Computed values

| compound | symmetry | system | theory | result |
|---|---|---|---|---|
| TaB2 | #191 | added Co atom, having replaced one B by kick-out, that B pushed off its site | r2SCAN meta-GGA | magnetic moment of Co 0 μB; relaxation volume 17.0 Å³; shortest Co-B distance 1.90 Å |
| Ru | P63/mmc | solute Co on the (0001) surface, unreconstructed, with the B step (close-packed, with a triangular microfacet), on the vicinal (01-19) surface with terraces 10.5 Å wide on average, between A and B steps in turn, one Co per 8.1 Å of step, with Co in place of a step-edge Ru atom | RPBE on rescaled PBEsol geometries | magnetic moment of Co 1.5 μB |
| IrO2 | #136 | cobalt substitutional on iridium | RPBE on r2SCAN geometries | magnetic moment of Co 2.47 μB |